{"compound": "WTaTe₄", "space_group": "Cmm2", "system": "using the WTiTe₄ cell parameters", "method": "r2SCAN+rVV10", "computed bandgap [eV]": 0.00}
{"compound": "Ca2Au4GaGe3", "space_group": "P-4m2", "system": "at 2 GPa", "method": "HSE06 hybrid DFT", "computed bandgap [eV]": 0.00}
{"compound": "RbAlAsH", "space_group": "P6₃mc", "method": "DD-r2SCANH", "computed bandgap [eV]": 3.17}
{"compound": "C₄N₅S₃", "space_group": "P1̄", "system": "pressure: 3 GPa", "method": "DFT-LDA", "computed bandgap [eV]": 0.00}
{"compound": "C₅H₅FIN", "space_group": "P2₁/m", "method": "DFT-LDA", "computed bandgap [eV]": 1.99}
{"compound": "Ti₃PtSi₄", "space_group": "Pm", "system": "-1.5% uniaxial deformation along [001]", "method": "rSCAN", "computed bandgap [eV]": 0.00}
{"compound": "CaSnI₄", "space_group": "C2/m", "method": "rev-vdW-DF2", "computed bandgap [eV]": 2.13}
{"compound": "spinel zinc gallate", "system": "+1.6% strain along [001], no Poisson relaxation", "method": "PBEsol+U", "computed bandgap [eV]": 2.54}